layered perovskite Nb2Sr2O7 in Cmc2_1, -1.5% biaxial strain in the (001) plane by PBEsol (remark: doubtful) => directional harmonic mean hole mass ⟨1/m_h*⟩⁻¹ 1.999 m_0